Task: estimate the PBE0 result for trigonal BeAl10Si5C4N12 [P3m1].
Answer: Eg (PBE0) 5.02 eV